First-principles data

At the LC-ωPBE level, K4LiCuAsSb (Cm) shows a calculated direct gap E_g,dir of 6.300 eV. At the HSE06+D3 level, C4H6N2Te2Ge (Pmmn) (at p = 1 GPa) shows a calculated direct gap E_g,dir of 3.321 eV. According to hybrid DFT (HSE06), BaSrScSbO6 (R3) has a calculated direct gap E_g,dir of 5.598 eV. At the HSE06+D3 level, CH3F2NOS (P-1) (+2% biaxial strain parallel to (100)) shows a calculated direct gap E_g,dir of 7.020 eV, an E(ε) − E(0) of 0.038 meV per atom and a direction-averaged in-plane stress σ_ip (positive for tension) of 0.294 GPa. At the mBJ level, ST12 elemental silicon shows a calculated direct gap E_g,dir of 1.846 eV. As measured, Si (diamond, Fd-3m) has a smallest direct gap of 3.4 eV (approximate). At the rev-vdW-DF2 level, Sb2STe2 (Cm) (at p = 1.5 GPa) shows a calculated direct gap E_g,dir of 0.319 eV. At the TASK level, bismuth oxyselenide (I4/mmm) shows a calculated direct gap E_g,dir of 2.412 eV. At the hybrid DFT (HSE06) level, ZnSnSSe (P6_3mc) (-0.5% biaxial strain parallel to (0001)) shows a calculated direct gap E_g,dir of 1.452 eV. According to GW (G0W0@HSE06), β-quartz germanium(IV) oxide has a calculated direct gap E_g,dir of 7.243 eV. In experiments on GeO2 (rutile, P42/mnm), the band gap is 4.68 eV. According to hybrid DFT (HSE06), NiAs-type baria (ε_biax = -2.4% in the (11-20) plane, all other strains zero) has a calculated direct gap E_g,dir of 3.817 eV, a median energy of optical excitations of 9.825 eV, an E(ε) − E(0) of 14.48 meV per atom and a direction-averaged in-plane stress σ_ip (positive for tension) of -4.697 GPa. As measured, unstrained BaO (NaCl type, Fm-3m) has a smallest direct gap of 3.98 eV (single crystal, 2 K, direct gap at X point). At the hybrid DFT (HSE06) level, RbKNaSb (P6_3mc) shows a calculated direct gap E_g,dir of 0.850 eV and a hole effective mass m_h* harmonically averaged over directions of 0.674 m₀. According to PBE0, Sr4PBiO (I4mm) has a calculated direct gap E_g,dir of 2.431 eV. According to DFT (r2SCAN), Cd5Hg2Te7 (R3m) (+3% biaxial strain parallel to (0001)) has a calculated direct gap E_g,dir of 0.290 eV. At the N12-SX level, Y2TaN3O (Immm) (at 15 GPa) shows a calculated direct gap E_g,dir of 1.183 eV. At the DD-RSH-CAM level, C8H20Cl4Se2Sn (P21/c) (at 1 GPa) shows a calculated direct gap E_g,dir of 5.351 eV. According to HSE12s, HfTiGe2O8 (Imm2) (+1.5% biaxial strain in the (001) plane, other dimensions held) has a calculated direct gap E_g,dir of 3.763 eV. According to r2SCAN+rVV10, GeAs4STe6 (P-3m1) (+0.5% biaxial strain parallel to (0001)) has a calculated direct gap E_g,dir of 0.449 eV. At the DFT (r2SCAN) level, Ba6SnO8 (Fm-3m) (using the Sr6SnO8 cell parameters) shows a calculated direct gap E_g,dir of 1.732 eV. At the GW (G0W0@PBE) level, YAgO2 (P63/mmc) shows a calculated direct gap E_g,dir of 4.287 eV. According to DFT (LDA), CS14 (R-3m) (at p = 2 GPa) has a calculated direct gap E_g,dir of 2.352 eV. At the revM11 level, Cs2NaSbO4 (I-4) (at p = 0.5 GPa) shows a calculated direct gap E_g,dir of 9.780 eV. According to DFT (PBEsol), Mg2GeS4 (Fd-3m) has a calculated direct gap E_g,dir of 0.206 eV. At the DFT (PBEsol) level, Cs4RbAuO2Te (P4/mmm) (using the Cs4RbAuO2Se cell parameters) shows a calculated direct gap E_g,dir of 1.282 eV. At the hybrid DFT (HSE06) level, BaPbCl4 (P4/mmm) shows a calculated direct gap E_g,dir of 4.772 eV, an isotropic shear modulus μ (Hill approximation) of 11.50 GPa, a Hill Young's modulus E_H of 31.10 GPa, an elastic stiffness coefficient c11 of 50.68 GPa, an elastic stiffness coefficient c12 of 31.94 GPa and an elastic stiffness coefficient c13 of 21.57 GPa.